Calculated properties

Task: estimate the r²SCAN+rVV10 result for Mn2Fe3Ni7 (space group Fmmm) (remark: doubtful: it includes the strain energy of another functional's geometry).
Answer: E_f -0.1 eV atom⁻¹

Q: What does SevenNet-0 (machine-learned potential) give for a sheet of Pt2SSe3 (space group No. 6) (1-layer) (remark: doubtful: it includes the strain energy of another functional's geometry)?
A: The E_f is -0.4 eV atom⁻¹.

Q: What does PBE give for CdCaF4 (space group No. 59)?
A: The E_f is -3.1 eV atom⁻¹.

Task: estimate the LDA result for Pd8SnPb3Ge4 (space group Cm).
Answer: E_f -0.4 eV atom⁻¹